ordered Sn0.125Si0.875 (Cm) was studied in r²SCAN, where its minimum first-shell coordination distance d_min of Sn equals 2.511 Å and its first-shell Sn bond distance (max.) equals 2.552 Å.